Simulation summary

Within r2SCAN+rVV10, WVSe2Te2 [P-6m2, hexagonal] is found to have a maximum local spin moment of 1.135 μB.